First-principles data

We ran TASK on r²SCAN geometries on 3C-SiC (F-43m) with B on 1.56% of the Si sites (7.6×10²⁰ cm⁻³) (periodic array of neutral dopants, at the undoped r2SCAN lattice, no spin-orbit coupling) (remark: the same calculation in HSE06 missed its lab check) and found that its optical mass m_opt of the pristine host in the rigid-band approximation (RBA) at equivalent hole doping is 0.654 m_e and its unscreened plasma energy of the undoped host in the rigid-band approximation at the same hole concentration is 1.26 eV.